Calculated properties

| formula | method | remark | intrinsic activation energy of the surface step, from the adsorbed reactant [eV] |
|---|---|---|---|
| elementary step Rh(cyclo[CCHCHCHCH])(CO)2(ads) → Rh(CO)2(ads) + cyclo[CCHCHCHCH](ads) on the Rh(111) surface | r2SCAN+rVV10//rev-vdW-DF2 | the same calculation in rev-vdW-DF2 missed its lab check; a ligand is bound by another atom than usual; the saddle has no imaginary mode on a rigid slab; the slab's lower magnetic state isn't used | 0.78 |